DFT results

compound	space group	system	theory	remark	three-axis average of the transverse orbital MR at a field-mean free path product of 100 T nm [%]	three-axis average of the transverse orbital MR at a field-mean free path product of 1000 T nm [%]	orbital contribution to the longitudinal magnetoresistance at Bλ = 100 T nm, averaged over x, y and z [%]	orbital contribution to the longitudinal magnetoresistance at Bλ = 1000 T nm, averaged over x, y and z [%]
LuPd2Si	#62	r2SCAN-relaxed structure, c < b < a	HSE06 + Boltzmann transport with a constant mean free path	not checked against measurements	2.5	68	1.3	22
tetragonal lanthanum dicarbide	#139	crystal structure from r2SCAN	r²SCAN + spin-orbit coupling + Boltzmann transport with a constant mean free path	not checked against measurements	0.88	15	0.15	3.3